{"formula": "bare anatase-phase TiO2 (101) substrate", "case": "F atom (in C4F6; bonded to C, and to Ti of the surface; F-C 1.38 Å, F-surface Ti 2.46 Å) of reacted hexafluorobutadiene (rearranged), coverage 0.86 per nm²", "xc": "PBEsol ΔSCF on r2SCAN+rVV10 geometries", "remark": "its lab check passed, but had no case like this; other products may be lower", "F 1s core-level binding energy (CLBE, from the surface's pre-adsorption vacuum level, aligned to one measured peak) [eV]": 693.29}
{"formula": "an extra Ir atom in amorphous SiO2 of low density", "case": "charge 0, mean over cells", "xc": "DFT (r2SCAN)", "remark": "not checked against measurements; the glass is a bond-switching model", "energy barrier to migrate 10 Å from the most stable site [eV]": 2.40}
{"formula": "polar o-ZrO2 co-doped with cation-site La (6.25%) and anion-site H (3.12%)", "case": "stress-free, one quasi-random Zr30La2O62H2 cell, uniform polarization reversal with the polar and spacer layers swapping roles", "xc": "r2SCAN+rVV10", "transition-state cell volume normalised by the number of cation sites [Å3]": 34.70, "theoretical energy gap (at the transition state) [eV]": 4.4}
{"formula": "4H-SiC", "sg": "P63mc", "case": "Al on Si's site next to Si on C's site, 4H polytype, charge 0, spin 1/2, on the quasi-cubic site of C and the quasi-cubic site of Si, about C3v symmetry, nucleus: Al with 3 C at 1.93 Å and 1 Si at 2.36 Å, part of the defect, 2.36 Å from the atom with the most spin", "xc": "hybrid DFT (HSE06)", "remark": "the isotropic part lacks core polarization", "principal ²⁷Al hyperfine coupling of smallest magnitude [MHz]": 14.8, "intermediate-magnitude principal component of A(²⁷Al) [MHz]": -39.4, "largest-magnitude principal value of the ²⁷Al hyperfine tensor [MHz]": -39.4}
{"formula": "Cu on In's site near the interface of amorphous HfO2 on amorphous In3GaZn2O8", "case": "0.6 Å into the amorphous In3GaZn2O8 from interface 2, at a site bonded to 6 O", "xc": "hybrid DFT (HSE06)", "remark": "one site in one model; not converged with the cell's size", "defect effective U parameter centered on charge state -1 [eV]": 2.38}
{"formula": "a 4-layer stack of WSi2N4 in AbBcBbA CaAbAaC AbBcBbA BcCaCcB stacking", "case": "sites lettered from the bottom, anions in capitals", "xc": "r2SCAN+rVV10", "remark": "not checked against measurements", "energy of the valence band top at the Gamma point measured from the vacuum level above [eV]": -4.922, "fraction of the VBM state localized on layer 1 from the bottom [%]": 6, "fraction of the VBM state localized on layer 2 from the bottom [%]": 87, "fraction of the VBM state localized on layer 3 from the bottom [%]": 7, "fraction of the VBM state localized on layer 4 from the bottom [%]": 0.00, "E_CBM at K w.r.t. the vacuum above the top surface [eV]": -2.960}
{"formula": "NH3 substituting for S in freestanding monolayer 2H-WS2", "xc": "r2SCAN+rVV10 + spin-orbit coupling", "remark": "the same atoms are lower as another defect; such values missed their lab check", "(0/+) defect level above the top of the valence band [eV]": -0.03, "(0/+) defect level below the bottom of the conduction band [eV]": 1.74, "position of the +1/0 defect transition level relative to E_vac [eV]": -5.75, "(-/0) defect level above the top of the valence band [eV]": 1.61, "(-/0) defect level below the bottom of the conduction band [eV]": 0.10, "position of the 0/-1 defect transition level relative to E_vac [eV]": -4.11}
{"formula": "TaSi2", "sg": "P6_222", "case": "free-standing [10-10] nanowire (d = 0.45 nm), 9 atoms per repeat, as Ta3Si6, 300 K, current along the wire", "xc": "RPBE on rescaled r2SCAN geometries", "remark": "not checked against measurements; partly reconstructed from the ideal cut", "ballistic conductance at -0.2 eV relative to the Fermi level [G₀]": 2.00, "ballistic conductance at -0.1 eV relative to the Fermi level [G₀]": 1.99, "ballistic conductance at +0.1 eV relative to the Fermi level [G₀]": 1.93, "ballistic conductance at +0.2 eV relative to the Fermi level [G₀]": 1.28}
{"formula": "near-interface Ge dangling bond backed by three Ge, GeO2 on Ge(001)", "case": "1.5 Å into the Ge from interface 2, total charge 0, reaction: Ge• + H2O → Ge-OH + H", "xc": "r2SCAN+rVV10", "remark": "one path at one site in one model; not checked against measurements", "IS energy referenced to the separated reactants, neutral dangling bond and gas-phase H2O [eV]": -0.41}
{"formula": "Zr-substituted GaN (P63mc, Ga-site dopant fraction 6.25%, dopant concentration 2.7×10²¹ cm⁻³)", "case": "periodic array of neutral dopants, at the undoped r2SCAN lattice, no spin-orbit coupling", "xc": "HSE06 on r2SCAN geometries", "remark": "this method missed its lab check; dopant states pin the Fermi level, so the carrier count is an estimate", "Burstein–Moss shift of the undoped host at the same electron concentration in the rigid-band approximation [eV]": 1.850, "electron optical mass (pristine host, rigid-band model, same carrier concentration) [m₀]": 0.515, "rigid-band unscreened plasma energy of the pristine host at equal electron density [eV]": 2.20}
{"formula": "gaseous InMe2(OtBu)", "case": "name: (tert-butoxo)dimethylindium", "xc": "binary-encounter-Bethe (BEB) theory on Hartree-Fock orbitals with an ωB97M-V threshold", "remark": "not checked against measurements", "10 eV total electron ionisation (EI) cross-section [Å²]": 0.139}
{"formula": "a free-standing (101) film of 6 cation layers cut from tetragonal (P42/nmc) HfO2", "case": "indexed on a 3.6 × 3.6 × 5.2 Å cell, with 2 H2O taken up on each face, doped with 1 Si for Hf per 45 Å² cell, dopants in the outermost cation layer at the face with the lower vacuum level before doping", "xc": "LDA on r2SCAN+rVV10 geometries", "remark": "not checked against measurements; includes the doped film's leaving its phase", "E_sol (α-cristobalite in, m-HfO2 out) [eV per Si]": 0.274}
{"formula": "gas-phase protolysis of cyclopentadienylindium(I) with CH3SH to In(CH3S) + CpH", "xc": "ωB97X-D3(BJ)", "first reactant's reacting In–C bond length [Å]": 2.59, "first-reactant Mayer bond order for the In–C bond that undergoes reaction": 1.35, "q_Hirshfeld(In) in the first reactant [e]": 0.23, "second reactant's reacting H–S bond length [Å]": 1.34, "Mayer bond order of the reacting H-S bond in the second reactant": 0.98}
{"formula": "interstitially incorporated Sn in amorphous Ti38B25N37", "case": "relaxed from the largest voids, mean over sites", "xc": "DFT (r2SCAN)", "remark": "not checked against measurements; a learned potential made the glass", "E_sol (ref. bulk Sn) [eV]": 1.95}
{"formula": "h-BN", "case": "(Si_B–Mg_B) defect complex, at the measured lattice, charge +1, spin 1/2, about C1 symmetry, nucleus: N with 1 B at 1.39 Å, 1 Si at 1.63 Å and 1 Mg at 1.97 Å, 2.6 Å from the atom with the most spin", "xc": "PBEsol on HSE06 geometries", "¹⁴N Fermi contact hyperfine constant [MHz]": 22.1, "¹⁴N anisotropic hyperfine constant b (A∥ = a + 2b) [MHz]": 6.90, "¹⁴N nuclear quadrupole coupling constant [MHz]": -1.16, "N↑ − N↓ in the atom's Voronoi cell [electrons]": 0.141}
{"formula": "Si(100)-(2×1), with one F on each dimer atom", "case": "etch step (*Si)2(*SiF)SiF + F2(g) → (*Si)(*SiF)SiF2 + *SiF (F2 breaking the Si-Si back bond; doped with P; P in place of a subsurface Si, two bonds from the site), 1.18 nm² cell", "xc": "HSE06-D3(BJ)//r2SCAN+rVV10", "remark": "a state is metallic, and so sensitive to the k-mesh; its electronic state is in doubt; its k-points omit Γ, so the gap may be too wide", "theoretical thin-slab energy gap before the reaction step, taking surface states into account [eV]": 0.00}